Simulation summary

- GaAlO3 in R3c, Cd substituting for Ga, 1 in 8: PBEsol cell parameter a 4.929 Å, unit cell dimension c 13.27 Å, doped-site bond distance d_avg, averaged over the 6 nearest neighbours 2.205 Å, per-atom volume change ΔV/V_0 2.118 %
- Co3Pt2Al in P2/m, platinum-site zinc (site 1 of 3), x_Zn = 25%: PBE cell parameter a 5.786 Å, b lattice parameter 3.733 Å, unit cell dimension c 7.432 Å, doped-site bond distance d_avg, averaged over the 12 nearest neighbours 2.608 Å, per-atom volume change ΔV/V_0 -1.668 %